Computed values

Zn2TeSe (P-4m2)
functional: GGA-PBE
ρ: 5.286 g/cm³
mean nearest-neighbor separation: 2.553 Å
avg. distance from Te to its 4 NNs: 2.643 Å
avg. distance from Se to its 4 NNs: 2.523 Å

Pd2GeSi (100) (P2_1), d_slab = 9.9 Å
functional: GGA-PBEsol
E_surf: 0.8 J/m^2